Calculated properties

low-density a-InGaZnO₄ model with ρ = 5.24 g·cm⁻³, In atom (neighbours O at 2.06, 2.11, 2.12, 2.18 and 2.23 Å; nearest metal Zn at 3.02 Å), defect-free, melt-quenched sample 4 | LAK ΔSCF on r2SCAN geometries (remark: not checked against measurements; a learned potential made the glass) | In 3d core-level shift (CLS) from the mean In binding energy in the pristine film: -0.26 eV